{"compound": "wurtzite GaN", "space_group": "P63mc", "system": "Li incorporated on the Ga sublattice, charge -1, spin 1/2, about C3v symmetry, nucleus: Ga with 4 N at 1.88 to 1.97 Å, 3.87 Å from the atom with the most spin, mean of 6 alike", "method": "HSE06", "⁶⁹Ga nuclear quadrupole coupling eQV_zz/h [MHz]": -21.4, "EFG asymmetry (V_xx − V_yy)/V_zz": 0.24, "net unpaired spin inside the atomic Voronoi polyhedron [electrons]": -0.001}